At the optB88-vdW//r2SCAN+rVV10 level, the reaction Ru(tmm)(CO)3 → RuC7H6O3* (in which the surface's Si-N bond parts; Ru(tmm)(CO)3 = tricarbonyl(trimethylenemethane)ruthenium) on amorphous Si3N4 surface with 4.3 F atoms and 4.3 NH groups per nm² (1.16 nm² periodic slab model) (remark: r2SCAN+rVV10 missed its lab check on barriers; its edge-sharing tetrahedra may be unusually reactive; one patch of a glass that a learned potential made; the slab has a lower form) shows an activation barrier relative to the adsorbed state of 2.01 eV and a saddle-point energy relative to the isolated reactants of 1.19 eV.
According to hybrid DFT (HSE06), a N vacancy (V_N) in α-gallium mononitride (energetically preferred configuration in each charge state) (remark: not checked against measurements) has a defect relaxation volume for q = 0 of -1.5 Å³, a slope of the defect formation energy versus biaxial strain in the (001) plane (tensile positive) for charge state 0 of 49 meV/%, a dE_f/dε for uniaxial stress ∥ [100] (ε > 0 in tension, q = 0, min. over orientations) of -7 meV/% and a dE_f/dε for uniaxial stress ∥ [100] (ε > 0 in tension, q = 0, max. over orientations) of 63 meV/%.
According to DD-RSH-CAM, Zn in an interstitial position (Zn_i) in α-aluminium trifluoride (remark: a lower state may be missing; the host's gap may be too wide; this method missed its lab check) has a charge-state transition level (+2/+1) referenced to the VBM of 9.87 eV, a charge-state transition level (+2/+1) under the CBM of 5.64 eV, a charge-state transition level (+1/0) referenced to the VBM of 10.92 eV and a charge-state transition level (+1/0) under the CBM of 4.60 eV.
According to scalar-relativistic ωB97M-V, an isolated Ar⁰–Xe⁰ atom pair (classical trajectories on the repulsive branch of the lowest potential curve found, at the stated c.m. energy) (remark: the same calculation in r2SCAN missed its lab check on noble gases' repulsion below 80 eV) has a σMT(E = 100 eV) of 5.26 Å², a σMT(E = 300 eV) of 3.00 Å², a σMT(E = 1000 eV) of 1.45 Å² and a σMT(E = 3000 eV) of 0.699 Å².
At the r2SCAN+rVV10 level, the reaction HfCp(NMe2)3 → Hf(C5H5)(NMe2)2* + NMe2* (HfCp(NMe2)3 = (cyclopentadienyl)tris(dimethylamido)hafnium) at a full inhibitor layer of methanesulfonic acid (bound by MeSO3H → CH3SO3* + ½ H2; 6.1 per nm²) on bare (110) face of tungsten (1.48 nm² periodic slab model) (remark: not checked against measurements; a surface atom is drawn up, over an unknown barrier; from a constrained structure, not a true saddle; its electronic state is in doubt) shows a saddle-point energy relative to the isolated reactants of 7.24 eV, an activation barrier relative to the adsorbed state of 8.08 eV and an inhibitor-induced shift in transition-state energy (inhibited minus uninhibited surface, each at its best site) of 10.20 eV.
According to LC-ωPBE-D3(BJ)/SMD//B3LYP-D4, HF2⁻ attack on a SiF3-OSi(OH)2F cluster representing SiO2 with Si–O bond rupture in aqueous medium (plus 3 explicit H2O, etchant conc. 1 M, proceeding associatively) (remark: this method missed its lab check) has a complexation free energy at 25 °C (reactant complex minus separated reactants) of 3.6 kJ mol⁻¹, a first transition-state free energy with respect to infinitely separated reactants (silicon–fluorine bond formation and hydrogen transfer, 25 °C) of 12.2 kJ mol⁻¹, a ΔG of the first intermediate (adduct) vs. separated reactants at 25 °C of -33.9 kJ mol⁻¹, a free energy of the second transition state (Si–F bond formation and hydrogen transfer) with respect to the isolated reactants at 25 °C of -8.3 kJ mol⁻¹, a free energy of intermediate 2 (an adduct) with respect to the isolated reactants at 25 °C of -37.3 kJ mol⁻¹ and a Gibbs free energy of the third intermediate (adduct) relative to the separated reactants at 25 °C of -43.9 kJ mol⁻¹.
At the binary-encounter-Bethe (BEB) theory on Hartree-Fock orbitals with an ωB97M-V threshold level, gaseous MoCp2Me (name: bis(cyclopentadienyl)(methyl)molybdenum) (remark: not checked against measurements; Hartree-Fock's electronic state may differ from DFT's) shows a 8 eV total electron ionisation (EI) cross-section of 0.393 Å², a 10 eV total electron ionisation (EI) cross-section of 1.35 Å², a 12 eV total electron ionisation (EI) cross-section of 3.38 Å², a 15 eV total electron ionisation (EI) cross-section of 6.44 Å², a 20 eV total electron ionisation (EI) cross-section of 12.7 Å² and a 30 eV total electron ionisation (EI) cross-section of 21.7 Å².
According to PBEsol on r2SCAN geometries, Ca on Mo's site at the coherent twin boundary on (112) in Mo in Im-3m (remark: not checked against measurements) has a ΔE_seg (site adjacent to the fault plane, nearest position, negative = segregation favored) of -0.075 eV and an E_seg at the most stable site near the fault, negative for binding of -0.130 eV.
According to r2SCAN ΔSCF on r2SCAN+rVV10 geometries, an In atom (in C2H6In; bonded to 2 C, and to 3 Rh of the surface) of the adsorbed product of the step InMe3 → InMe2* + Me* on adsorbate-free Rh (111) facet (adsorbed at a surface density of 1.01 × 10¹⁴ per cm²) (remark: its lab check passed, but had no case like this; its calibration, in a metal, may not carry over; the product may have lower forms) has an In 3d5/2 binding energy (referenced to the Fermi level, calibrated to one measured line) of 443.32 eV.
At the ωB97M-V//ωB97X-D3(BJ) level, gaseous Rh(EtCp)2⁻ (triplet, anion of: bis(ethylcyclopentadienyl)rhodium) (remark: a ground state's spin is unsure) shows an electronic energy difference (singlet minus triplet) of 0.17 eV.
At the DFT (PBEsol) level, NiCuSb2 in No. 164 (remark: not checked against measurements) shows a ρ₀λ product along a (constant mean free path approximation) of 9.80 ×10⁻¹⁶ Ω m², a ρλ along the c axis at constant λ of 14.5 ×10⁻¹⁶ Ω m² and an orientation-averaged ρ₀λ figure of merit in the constant-mean-free-path approximation of 11.0 ×10⁻¹⁶ Ω m².
According to r2SCAN+rVV10, a shorted metal-ferroelectric-metal structure of Pca2_1 Hf0.5Zr0.5O2(001) with Pt(111) as top and bottom electrodes (8 cation planes thick, ordered alloy, fcc Pt strained to fit the film, abrupt single-domain model, polarization counted from cubic fluorite, polarized from bottom to top, with one O moved from the film's outermost layer into the electrode at the top interface, one per 53 Å², neutral cell, planes counted from the interface that the polarization points away from) (remark: not checked against measurements; the electrode is strained by up to 5.7%) has a local band energy relative to EF in cation plane 7, with the defect minus without of -0.43 eV and a local band energy relative to EF in cation plane 8, with the defect minus without of -0.32 eV.
According to ωB97M-V/SMD//B3LYP-D4 with no outer waters, the binding of the C2H3N4⁻ anion to [Ni(H2O)6]²⁺ yielding [Ni(C2H4N4)(OH)(H2O)4]⁺ + H2O in water (ligand, in any protonation state: 3-amino-1,2,4-triazole) (remark: this method missed its lab check; the method's mean absolute error on like measurements is 8.1 log units) has a log10 of the complex formation constant at 25 °C of 9.9 and a standard reaction Gibbs energy at 25 °C of -56.7 kJ mol⁻¹.
According to PBE0-D3(BJ)/SMD//B3LYP-D4, the aqueous cleavage of the Si-Br bond of Si(SiH3)3-Br (a cluster model of silicon after a halogen's etch) by water (helped by H3PO4) (3 further explicit waters, etchant at 1 mol/L, associative path) (remark: this method missed its lab check; no saddle was found, so a constrained structure stands in for it) has a relative Gibbs energy of TS1 (Si-O formation, 25 °C, separated reactants taken as zero) of 41.8 kJ mol⁻¹.
At the DFT-LDA level, lanthanum-doped Hf0.5Zr0.5O2 in the polar Pca2_1 phase, La on 6.25% of cation sites with compensating V_O on 1.56% of O sites (polar-phase (111) in-plane lattice, ε∥ = +1%, this phase in its lowest-energy epitaxial orientation, single quasirandom Hf15Zr15La2O63 supercell) (remark: not checked against measurements) shows a ΔE vs. polar Pca21 film of 0.0 meV per formula unit.
According to DFT (PBEsol), strontium-doped Hf0.5Zr0.5O2 in the polar Pca2_1 phase, Sr on 3.12% of cation sites with compensating V_O on 1.56% of O sites ((001) film, +3% biaxial strain, Zr16Hf15SrO63 SQS cell, single domain, axis 1 = long axis, axis 3 ∥ P (fluorite reference)) (remark: not checked against measurements) has a piezoelectric stress constant e33 of -2.60 C/m², a piezoelectric stress constant e31 of -4.35 C/m², a piezoelectric stress constant e32 of -2.66 C/m², a piezoelectric stress constant e15 of -0.85 C/m² and a piezoelectric stress constant e24 of 0.23 C/m².